Simulation summary

CsScS₂ in I4̄2d | an optimally tuned hybrid (PBE-based) | tuned short-range exact-exchange mixing parameter 33.4 % | position variance ⟨r²⟩ − ⟨r⟩² of the tuning Wannier function 2.36 Å²
MgTiMo2O6 in Imm2 | r²SCAN+U | max. atomic moment 1.62 μB | magnetization 0.00 T | energy advantage of parallel spin alignment over the best alternative arrangement -31 meV per magnetic atom
Mn₃O₄(OH)₄ in P1 | r²SCAN+rVV10 | max. atomic moment 2.34 μB | magnetization 0.31 T | energy advantage of parallel spin alignment over the best alternative arrangement -46 meV per magnetic atom
Lu3S4 in Cmmm | r²SCAN | total magnetic moment per atom 0.00 Bohr magnetons per atom